Simulation summary

HSE06 run on MgO (Fm-3m), N on O's site, net spin 1 μB at charge 0 and 0 μB at charge -1 finished: (0/-) level relative to the valence band maximum = 2.44 eV, (0/-) level's depth below the conduction band minimum = 4.10 eV
PBEsol on HSE06 geometries run on beta-Si₃N₄, (C_{Si}–Ti_{Si}) defect complex, charge +1, spin 1/2, about C1 symmetry, nucleus: N with 2 Si at 1.72 Å, with the most spin finished: ¹⁴N isotropic hyperfine coupling constant = 17.0 MHz, dipolar hyperfine coupling T of ¹⁴N (A∥ = A_iso + 2T) = 30.9 MHz, quadrupolar coupling constant CQ for nitrogen-14 = 4.18 MHz, atomic spin population (Voronoi partitioning) = 0.653 electrons
r²SCAN+rVV10 run on chlorinated m-HfO₂(1̄11) slab with Cl densities of 2.3 nm⁻² (terminal) and 6.9 nm⁻² (bridging), surface Hf atom (bonded to 4 O and 3 Cl, and to F of the adsorbate; 2.0 Å below the adsorbate-free surface's top heavy atom) beside reacted HF (split into F (on Hf) and H (on Cl)), adsorption density 0.76 nm⁻² (remark: other products may be lower) finished: shortest Hf-O bond distance = 2.00 Å, max. Hf-O bond distance = 2.24 Å, shortest Hf-Cl bond distance = 2.57 Å, max. Hf-Cl bond distance = 3.05 Å, substrate–adsorbate bond distance d(Hf–F) = 2.20 Å
LAK on r²SCAN geometries run on amorphous Ga-Zn mixed oxide with a molar Ga-to-Zn ratio of 2:1, O atom (bonded to 3 Ga at 1.86 to 1.88 Å) (the 3rd highest in coupling of 3 such), undefected host, quenched structure no. 8 (remark: such values missed their lab check; a learned potential made the glass) finished: C_Q(¹⁷O) = 4.85 MHz
r²SCAN on r²SCAN+rVV10 geometries run on amorphous GeS2, reaction S-S + HBr → S-Br + H-S of one molecule with one S-S bond, at one 2.06 Å bond picked as typical, with the attacked S bonded to 1 S and 1 Ge, and the leaving S to 1 S and 1 Ge at an angle of 102° to the bond (remark: barely checked against measurements; a learned potential made the glass; probably about 0.2 eV too low, to judge by coupled cluster on molecules; the highest of 2 saddles; a higher saddle may lie on the way) finished: TS energy (relative to the isolated molecule and bare glass) = 1.41 eV, barrier to reaction from the molecule's energetically most favourable state beside the bond = 1.65 eV
HSE06 run on monoclinic InGaZnO₄ (P2/m), (Mg_{Zn}–W_{In}) defect complex, Ga and Zn ordered in rows, charge +1, spin 1, on the In site with 6 O at a mean 2.19 Å, about C1 symmetry, nucleus: In with 6 O at 2.15 to 2.23 Å, 3.32 Å from the atom with the most spin (remark: sensitive to the k-mesh; the isotropic part lacks core polarization) finished: isotropic hyperfine coupling constant a_iso for ¹¹⁵In = 239 MHz, ¹¹⁵In dipolar hyperfine coupling T (A∥ = A_iso + 2T) = 2.62 MHz
HSE06 run on O-site vacancy in 5:1 In:Nb amorphous oxide (cation atomic ratio), site average (remark: a learned potential made the glass; not checked against measurements; the RPA puts such levels lower in energy; single trapped electrons weren't searched, and may be lower in hybrids; some of its traps are shallow in r2SCAN, and may ionise in a larger cell; at some sites another trap is over 1 eV lower) finished: (2+/0) level's depth below the conduction band minimum = -0.28 eV, Ec − E(+2/0), both charge states taken after any downhill hop = -0.31 eV
binary-encounter-Bethe (BEB) theory on Hartree-Fock orbitals with an ωB97M-V threshold run on gaseous Mo(C6H6)(CO), name: (benzene)(carbonyl)molybdenum (remark: not checked against measurements) finished: total ionisation cross section σ_ion for 8 eV electrons = 0.880 Å², total ionisation cross section σ_ion for 10 eV electrons = 2.44 Å²